Computed values

According to PBEsol on HSE06 geometries, the P$_{C}$–Sc$_{Si}$ pair in 4H-SiC (P6$_{3}$mc) (4H polytype, charge +1, spin 1/2, on the quasi-cubic site of C and the quasi-cubic site of Si, about Cs symmetry, nucleus: C with 3 Si at 1.86 to 1.91 Å and 1 Sc at 2.14 Å, with the most spin) has an A$_{iso}$(¹³C) of 37.1 MHz, an axial component b of the carbon-13 hyperfine tensor (A∥ = a + 2b) of 34.0 MHz and a local spin population from Voronoi analysis of 0.361 electrons. At the PBEsol on HSE06 geometries level, Ge on C's site next to O on C's site in C (Fd-3m) (charge +1, spin 1/2, about Cs symmetry, nucleus: C with 4 C at 1.48 to 1.55 Å, 1.48 Å from the atom with the most spin, mean of 2 alike) shows an A$_{iso}$(¹³C) of -19.5 MHz, an axial component b of the carbon-13 hyperfine tensor (A∥ = a + 2b) of 1.68 MHz and a local spin population from Voronoi analysis of 0.010 electrons.